Simulation summary

Within PBEsol, zinc blende CoN (P = 6 GPa) is found to have a theoretical band gap of 0.0 eV.
Within MS1, half-Heusler TaFeSb (F-43m) (biaxially strained by +1.6% in the (111) plane) is found to have a volume of 17 Å³ per atom.
NaBrF2 (P63/mmc) was studied in PBEsol, where its volume equals 18 Å³ per atom.
2H-WS2 (biaxially strained by +1% in the (0001) plane) was studied in GFN1-xTB (tight binding) (remark: doubtful: it relaxed to a cell whose proportions differ from the given one's by over 8%), where its energy relative to the unstrained structure equals 2.490 meV atom⁻¹ and its average of the two in-plane principal stresses (tension taken as positive) equals 2.298 GPa.